Calculated properties

| Crystal | Space group | System | Method | Remark | Harmonic average of the effective mass of holes over crystal directions [m_e] |
|---|---|---|---|---|---|
| Hf3ZrO8 | P-4m2 | biaxially strained by -1.2% in the (001) plane | PBE | doubtful | 1.226 |